Calculated properties

Ru (Im-3m) was studied in LDA (VWN), where its density of states within about 0.2 eV of the Fermi level equals 1.976 states/eV per atom and its mean Fermi velocity equals 3.634 10⁵ m/s.